Computed values

According to r²SCAN, hexagonal Au3Yb7 (P63mc) has an EFG V_zz (Au) of 15.1 ×10²¹ V/m², an Au-site field-gradient asymmetry parameter of 0.32, an Au quadrupolar coupling constant C_Q (absolute value) of 200 MHz and an Au NQR frequency ν_NQR (highest line) of 101 MHz.

At the r²SCAN level, LaMg2PtIn (I4mm) shows an EFG V_zz (Pt) of -24.1 ×10²¹ V/m² and a Pt-site field-gradient asymmetry parameter of 0.00.

At the r²SCAN+rVV10 level, Ag6IrCl12 (R-3) shows an EFG V_zz (Ag) of 3.63 ×10²¹ V/m², an Ag-site field-gradient asymmetry parameter of 0.67, an EFG V_zz (Ir) of 0.83 ×10²¹ V/m², an Ir-site field-gradient asymmetry parameter of 0.00, an Ir quadrupolar coupling constant C_Q (absolute value) of 16.4 MHz and an Ir NQR frequency ν_NQR (highest line) of 8.20 MHz.

At the r²SCAN level, monoclinic IrGaLi4O6 (C2) shows an EFG V_zz (Ir) of 18.9 ×10²¹ V/m² and an Ir-site field-gradient asymmetry parameter of 0.07.

At the r²SCAN level, tetragonal BiGa2Au2 (I4/mmm) shows an EFG V_zz (Au) of -14.6 ×10²¹ V/m², an Au-site field-gradient asymmetry parameter of 0.00, an Au quadrupolar coupling constant C_Q (absolute value) of 194 MHz and an Au NQR frequency ν_NQR (highest line) of 96.8 MHz.

At the r²SCAN level, tetragonal IrFe8 (I4/mmm) shows an EFG V_zz (Ir) of 3.20 ×10²¹ V/m², an Ir-site field-gradient asymmetry parameter of 0.00, an Ir quadrupolar coupling constant C_Q (absolute value) of 63.2 MHz and an Ir NQR frequency ν_NQR (highest line) of 31.6 MHz.

According to r²SCAN, triclinic AuAg2TlF8 (P-1) has an EFG V_zz (Au) of -11.7 ×10²¹ V/m² and an Au-site field-gradient asymmetry parameter of 0.26.

According to r²SCAN+rVV10, AuSnTe (Pca21) has an EFG V_zz (Au) of -3.46 ×10²¹ V/m², an Au-site field-gradient asymmetry parameter of 0.46, an Au quadrupolar coupling constant C_Q (absolute value) of 45.8 MHz and an Au NQR frequency ν_NQR (highest line) of 23.7 MHz.

According to r²SCAN, Mg2PtGe (P21/m) has an EFG V_zz (Pt) of 14.1 ×10²¹ V/m² and a Pt-site field-gradient asymmetry parameter of 0.10.

According to r²SCAN, tetragonal AlPt5Si (P4/mmm) has an EFG V_zz (Si) of 0.64 ×10²¹ V/m².

At the r²SCAN level, hexagonal GaIr2Mg3Y3 (P-62m) shows an EFG V_zz (Ir) of 13.2 ×10²¹ V/m², an Ir-site field-gradient asymmetry parameter of 0.00, an Ir quadrupolar coupling constant C_Q (absolute value) of 261 MHz and an Ir NQR frequency ν_NQR (highest line) of 130 MHz.

At the r²SCAN level, tetragonal CuIrCa2N (P4/mmm) shows an EFG V_zz (Ir) of -54.2 ×10²¹ V/m² and an Ir-site field-gradient asymmetry parameter of 0.00.

At the r²SCAN level, orthorhombic PtTe (Cmcm) shows an EFG V_zz (Pt) of -17.4 ×10²¹ V/m² and a Pt-site field-gradient asymmetry parameter of 0.90.

According to r²SCAN, V4AuGaC2 (P-6m2) has an EFG V_zz (Au) of -19.6 ×10²¹ V/m², an Au-site field-gradient asymmetry parameter of 0.00, an Au quadrupolar coupling constant C_Q (absolute value) of 259 MHz and an Au NQR frequency ν_NQR (highest line) of 130 MHz.

At the r²SCAN level, Fe2Pt9Au (P4/mmm) shows an EFG V_zz (Fe) of -0.16 ×10²¹ V/m², an EFG V_zz (Au) of 3.14 ×10²¹ V/m², an Au-site field-gradient asymmetry parameter of 0.00, an Au quadrupolar coupling constant C_Q (absolute value) of 41.6 MHz and an Au NQR frequency ν_NQR (highest line) of 20.8 MHz.

According to r²SCAN, monoclinic Ag3Pt (C2/m) has an EFG V_zz (Pt) of -7.65 ×10²¹ V/m² and a Pt-site field-gradient asymmetry parameter of 0.29.

According to r²SCAN, rhombohedral ZnCuIrLa (R3m) has an EFG V_zz (Ir) of 25.8 ×10²¹ V/m² and an Ir-site field-gradient asymmetry parameter of 0.00.

According to r²SCAN, monoclinic Zn5Au2Ag2 (C2/m) has an EFG V_zz (Au) of -5.03 ×10²¹ V/m², an Au-site field-gradient asymmetry parameter of 0.25, an Au quadrupolar coupling constant C_Q (absolute value) of 66.5 MHz and an Au NQR frequency ν_NQR (highest line) of 33.6 MHz.

According to r²SCAN, tetragonal Au4Cu5Pt (P4/mmm) has an EFG V_zz (Pt) of 7.72 ×10²¹ V/m² and a Pt-site field-gradient asymmetry parameter of 0.00.

According to r²SCAN, orthorhombic IrSnAuSe3 (Cmcm) has an EFG V_zz (Ir) of 13.6 ×10²¹ V/m², an Ir-site field-gradient asymmetry parameter of 0.72, an Ir quadrupolar coupling constant C_Q (absolute value) of 268 MHz and an Ir NQR frequency ν_NQR (highest line) of 145 MHz.

At the r²SCAN+rVV10 level, orthorhombic HgTlK2Br5 (Cmc21) shows an EFG V_zz (Hg) of -17.3 ×10²¹ V/m², a Hg-site field-gradient asymmetry parameter of 0.25, a Hg quadrupolar coupling constant C_Q (absolute value) of 162 MHz and a Hg NQR frequency ν_NQR (highest line) of 82.0 MHz.

At the r²SCAN level, monoclinic Au2CuCa8 (Cm) shows an EFG V_zz (Au) of -14.8 ×10²¹ V/m² and an Au-site field-gradient asymmetry parameter of 0.32.

According to r²SCAN, La5Au2Ge2 (Cmce) has an EFG V_zz (Au) of -4.41 ×10²¹ V/m², an Au-site field-gradient asymmetry parameter of 0.09, an Au quadrupolar coupling constant C_Q (absolute value) of 58.4 MHz and an Au NQR frequency ν_NQR (highest line) of 29.2 MHz.

According to r²SCAN, cubic In4Ir4Sr3 (I-43m) has an EFG V_zz (Ir) of -14.3 ×10²¹ V/m² and an Ir-site field-gradient asymmetry parameter of 0.00.

At the r²SCAN level, tetragonal Au2Cu5Pt (I4/mmm) shows an EFG V_zz (Pt) of 1.51 ×10²¹ V/m², a Pt-site field-gradient asymmetry parameter of 0.00, an EFG V_zz (Au) of 9.85 ×10²¹ V/m², an Au-site field-gradient asymmetry parameter of 0.00, an Au quadrupolar coupling constant C_Q (absolute value) of 130 MHz and an Au NQR frequency ν_NQR (highest line) of 65.1 MHz.

At the r²SCAN level, tetragonal PtCoCaGe2 (I-4m2) shows an EFG V_zz (Co) of -1.08 ×10²¹ V/m².

At the r²SCAN level, monoclinic Ga5Pt2La4 (P2/m) shows an EFG V_zz (Pt) of 38.3 ×10²¹ V/m² and a Pt-site field-gradient asymmetry parameter of 0.37.

At the r²SCAN+rVV10 level, monoclinic AuCu2Cs2Br6 (C2/m) shows an EFG V_zz (Au) of 12.7 ×10²¹ V/m², an Au-site field-gradient asymmetry parameter of 0.06, an Au quadrupolar coupling constant C_Q (absolute value) of 168 MHz and an Au NQR frequency ν_NQR (highest line) of 84.3 MHz.

At the r²SCAN level, orthorhombic Pt2HfScLa2 (Ibam) shows an EFG V_zz (Hf) of 12.5 ×10²¹ V/m², a Hf-site field-gradient asymmetry parameter of 0.32, a Hf quadrupolar coupling constant C_Q (absolute value) of 1022 MHz and a Hf NQR frequency ν_NQR (highest line) of 217 MHz.

At the r²SCAN level, Sr3Pt2Ga9 (Immm) shows an EFG V_zz (Pt) of 13.3 ×10²¹ V/m² and a Pt-site field-gradient asymmetry parameter of 0.24.

According to r²SCAN, hexagonal Sn2In3PtSc3 (P-62m) has an EFG V_zz (Pt) of -0.18 ×10²¹ V/m² and a Pt-site field-gradient asymmetry parameter of 0.00.

According to r²SCAN, orthorhombic Zn2PtSr (Cmcm) has an EFG V_zz (Pt) of 14.8 ×10²¹ V/m² and a Pt-site field-gradient asymmetry parameter of 0.43.